Compound	Symmetry	System	Theory	Remark	Surface energy [J/m^2]	experimental value
Li2AgAl(110)	F-43m, no. 216	t_film = 8.8 Å	MACE-MPA-0 (machine-learned potential)	-	0.78	-
PdAuSn8	C222	(010) surface, 17.3 Å film	DFT (PBEsol)	-	0.48	-
Al3P2As(11-20)	P3m1, no. 156	t_film = 3.9 Å	RPBE+D3	doubtful: it includes the strain energy of another functional's geometry	0.80	-
PdSn	Pnma	(001) surface, 9.4 Å film	DFT (PBE)	doubtful: it includes the strain energy of another functional's geometry	0.99	-
Ag5Cl3Br2(100)	Immm, no. 71	t_film = 3.9 Å	DFT-LDA	doubtful: it includes the strain energy of another functional's geometry	0.32	-
As3P(10-11)	R-3m, no. 166	t_film = 10.8 Å	DFT-LDA	doubtful: it includes the strain energy of another functional's geometry	0.41	-
IrPtSi2(010)	Pmc2_1, no. 26	t_film = 18.1 Å	DFT (PBEsol)	-	2.40	-
CdZnO2(11-20)	P3m1, no. 156	t_film = 13.5 Å	r2SCAN meta-GGA	-	0.79	-
Co3Ag(100)	Pmmn, no. 59	t_film = 8.2 Å	DFT (PBEsol)	-	1.91	-
Ti2NCl(11-20)	P-6m2, no. 187	t_film = 4.5 Å	DFT-LDA	doubtful: it includes the strain energy of another functional's geometry	1.56	-
Ru2NiAl3(010)	Cmmm, no. 65	t_film = 12.3 Å	DFT (PBE)	doubtful: it includes the strain energy of another functional's geometry	2.19	-
Rb2PdC2(11-20)	P-3m1, no. 164	t_film = 10.7 Å	DFT (PBE)	doubtful: it includes the strain energy of another functional's geometry	0.34	-
NaAlSSe(11-20)	R3m, no. 160	t_film = 16.2 Å	r2SCAN meta-GGA	doubtful: it includes the strain energy of another functional's geometry	0.43	-
hexagonal Na3Sb	P63/mmc	(10-11) surface, 8.3 Å film	revTPSS	doubtful: it includes the strain energy of another functional's geometry	0.38	-
zinc-blende GaAs	F-43m	(110) surface, 4.1 Å film	PET-OMat-S (machine-learned potential)	-	0.44	surface energy 0.76 J/m² ((110) face, fracture surface energy)
AlCu	P-6m2	(11-20) surface, 8.4 Å film	EAM (force field)	-	1.45	-